Computed values

* thortveitite-type Sc2Ge2O7: GW (G0W0 from PBE) theoretical Eg 6.6 eV
* MnRhF6 (R-3), on the lattice of CoRhF6: PET-OMat-S (machine-learned potential) (remark: without LO-TO splitting) maximum zone-center phonon frequency (no LO-TO splitting) 533 cm⁻¹
* monoclinic HgCd2SeTeS (C2, No. 5): DFT-r2SCAN formation energy -0.5 eV atom⁻¹
* Lu2ZrIn (P4/mmm), on the lattice of Sc2ZrIn: DFT-r2SCAN lowest optical phonon frequency at Γ (imaginary shown as negative) 90.57 cm⁻¹